Calculated properties

compound & symmetry & case & method & onset energy of strong light absorption (abs. coeff. 10/μm) [eV] & reflectivity R(λ = 589 nm) [%] & n at 589 nm & extinction coefficient at 589 nm & n at 193 nm & extinction coefficient at 193 nm & experiment \\
\hline
β-SnS & Cmcm & -1.6% uniaxial strain along [010] & SCAN & 1.382 & 51.14 & 5.282 & 1.943 & 1.266 & 2.160 & unstrained SnS (orthorhombic): refractive index 3.6 (single crystal, infrared, extrapolated to zero wavelength, excluding lattice and free-carrier parts, infrared reflection) \\